| crystal | symmetry | case | theory | remark | log₁₀ of the hole density p (cm⁻³) at 700 K | electron chemical potential at 700 K measured from the top of the valence band [eV] |
|---|---|---|---|---|---|---|
| silver gold scandium oxide (AgAuSc2O4) | R-3m, #166 | put: acceptor, on: anion, density: 19, kelvin: 700, level: hse06-edges | py-sc-fermi, on r2SCAN+rVV10's energies with HSE06's band edges | for the dopant alone | 18.6 | 0.30 |